Computed values

Th4As3PTe4 in I-42m, #121
functional: DFT-LDA
D(E) averaged from about 0.4 eV below to about 0.4 eV above EF: 0.289 states/eV per atom